Calculations on an O atom (neighbours Ga at 1.87 Å (which has 4 O), Ga at 1.92 Å (4 O), Ga at 2.12 Å (5 O); 3.95 Å from the defect) at an O vacancy (charge +2; the missing O was bonded to 1 In and 2 Ga; nearest metals Ga at 2.4 Å, In at 2.5 Å, Ga at 2.9 Å, Ga at 2.9 Å and Ga at 3.3 Å) in amorphous InGaZnO_x (In/Ga/Zn molar ratio 1/4/1) with r²SCAN (remark: not checked against measurements; a learned potential made the glass; without the cell's charged background, about 0.2 eV higher per unit of positive charge; with the core hole its sign may differ) yield an O 1s binding energy shift without final-state effects, relative to the O average in the defect-free film of 0.37 eV and an initial-state chemical shift of the O 1s XPS binding energy from the same atom's defect-free value of 0.91 eV.
With rev-vdW-DF2, we obtain for the decomposition of adsorbed Al(acac)(N(CH3)2)2 to adsorbed Al(acac)(N(CH3)2) and adsorbed N(CH3)2 on the Al/Ni-terminated (110) surface of NiAl (acac: acetylacetonate) (remark: this method puts whole depositions too far uphill) a reaction energy with each species adsorbed separately of -0.13 eV.
Calculations on formation of the Cl⁺ fragment ion from gaseous ZrFCl2⁺ by neutral loss of ZrFCl with ωB97M-V//ωB97X-D3(BJ) (remark: not checked against measurements) yield a D(0 K) of 10.43 eV.
Calculations on rocksalt-structured GaN with 25% of its cation sites taken by Zn and 25% by Si (stress-free, one quasi-random Ga24Zn12Si12N48 cell) with r²SCAN (remark: not checked against measurements) yield an a lattice parameter of 4.203 angstrom.